Computed values

We ran OFR2 on CaS₂ (Pna2₁) and found that its m_e* is 0.74 m0.